Simulation summary

- AlB5N6 (100) [C2], slab thickness = 11.9 Å: TASK computed band gap 3.26 eV
- Y2C3N6 [C2/m]: DFT-PBEsol formation energy -0.88 eV/atom
- Al2HfMg [P4/mmm], Cu_{Mg} center, on 1 of 8 sublattice sites: DFT-PBEsol substitution energy -0.37 eV
- Zn2SnSiP4 [I-4], In substituting for Si, 1 in 5: DFT (r2SCAN) substitution energy 0.95 eV
- rhombohedral NiLaO3, Sc_{Ni} center, 25% Sc substitution: hybrid DFT (HSE06) density of states within about 0.4 eV of the Fermi level 0.112 states/eV per atom, spin polarisation near the Fermi level 100 %, net spin moment of the cell 3 μB, largest spin moment on one atom 1.469 μB
- AlIn2As3 (10-10) [P-3m1], slab thickness = 6.8 Å: DFT (LDA) work function 4.33 eV
- Rh2Ca2Sb (100) [C2/c], slab thickness = 14.4 Å: optPBE-vdW (remark: doubtful: it includes the strain energy of another functional's geometry) surface energy 1.17 J/m2
- Sn3Cu4AgNi8 [Pmmm], Mn_{Ni} center (next to 2 Ag, 4 Cu, 4 Ni and 2 Sn), on 1 of 16 sublattice sites: PET-OMat-S (machine-learned potential) substitution energy 0.29 eV
- TiRu3Al2 [Cmmm]: PET-MAD-S 1.6 (machine-learned potential) shear modulus (Hill average) 97.60 GPa, Young's modulus (Hill average) 250.6 GPa, Poisson's ratio (Hill average) 0.284, longitudinal speed of sound in a polycrystal 6.278 km/s, transverse speed of sound in a polycrystal 3.449 km/s, elastic Debye temperature 478.8 K
- RbCl2 [I4/mmm], Rb_{i}⁰ center, supercell of 30 atoms, under rubidium-rich conditions: hybrid DFT (HSE06) (remark: doubtful: it includes the strain energy of another functional's geometry) formation energy -0.82 eV
- Na3TeH [P63/mmc], Sb substituting for Te, 1 in 6: hybrid DFT (HSE06) computed widest gap near the Fermi level 2.256 eV, computed gap between filled and empty levels 0.278 eV, net spin moment of the cell 1 μB, largest spin moment on one atom 0.438 μB
- ScSr2O3F (100) [P4/nmm], slab thickness = 8.0 Å: DFT (r2SCAN) surface energy 0.84 J/m2
- Cr2Mo (10-10) [P63/mmc], slab thickness = 4.1 Å: DFT-PBEsol density of states within about 0.2 eV of the Fermi level 1.433 states/eV per atom
- ZnFeTa4 [P4/mcc]: PET-OMat-S (machine-learned potential) (remark: without LO-TO splitting) highest zone-center phonon 318 cm-1
- MnP-type NiSi, Si_{Ni}⁰ center, supercell of 32 atoms, under silicon-rich conditions: DFT-PBEsol formation energy 1.59 eV
- ZnLa2Ca [P4mm], V_{Zn}⁰ center, periodic cell with 32 atoms: hybrid DFT (HSE06) density of states within about 0.4 eV of the Fermi level 0.939 states/eV per atom
- Sc2GaIn3P6 [C222]: hybrid DFT (HSE06) density 3.834 g/cm³, mean distance to the nearest neighbour 2.485 Å, lattice constant a 5.858 Å, lattice constant b 17.71 Å, lattice constant c 5.761 Å, mean distance from Sc to its 4 nearest neighbours 2.556 Å
- BaMg4Pd [Pmma], neutral Ba vacancy, 24-atom cell, from the pure elements: SG4 (remark: doubtful: it includes the strain energy of another functional's geometry) formation energy 2.33 eV
- AuPdPt2Mg4 (10-10) [R-3m], slab thickness = 3.9 Å: r2SCAN+SOC (remark: doubtful) density of states within about 0.2 eV of the Fermi level 0.342 states/eV per atom
- CoAgCs2Cl6 [P-3m1]: DFT-PBEsol volume 27.8 Å³/atom
- NiPdGe [P4/nmm], Si_{Ge} center, on 1 of 8 sublattice sites: WC (remark: doubtful: it includes the strain energy of another functional's geometry) substitution energy -0.72 eV
- Cu2YO4 [I41/a]: BLYP (remark: doubtful: it includes the strain energy of another functional's geometry) formation energy -1.74 eV/atom
- BN [F-43m], Hg_{B} center, on 1 of 27 sublattice sites: r2SCAN+D3(BJ) net spin moment of the cell 1 μB, largest spin moment on one atom 0.163 μB
- Mo2CrRuN4 [P-3m1]: hybrid DFT (HSE06) computed band gap 0.00 eV